Calculated properties

formula & case & functional & remark & G(reactant complex) − G(separated reactants) at 25 °C [kJ mol⁻¹] & ΔG(separated reactants → TS1) for Si-O formation with 2 H transfers at 25 °C [kJ mol⁻¹] & ΔG(separated reactants → intermediate adduct) at 25 °C [kJ mol⁻¹] & Gibbs energy ΔG of the second TS (silicon–hydrogen bond cleavage and 2 hydrogen transfers) relative to the separate reactants at 25 °C [kJ mol⁻¹] & relative free energy of the product complex (PC) at 25 °C, with the sum of the isolated reactants set to zero [kJ mol⁻¹] \\
\hline
aqueous cleavage of the Si-H bond of Si(OSiH3)2(SiH3)-H (a cluster model of silicon's native oxide) by water & 3 additional explicit water molecules, pure water, associative mechanism & ωB97M-V/SMD//B3LYP-D4 & this method missed its lab check & 28.7 & 86.0 & 75.1 & 95.6 & -76.9 \\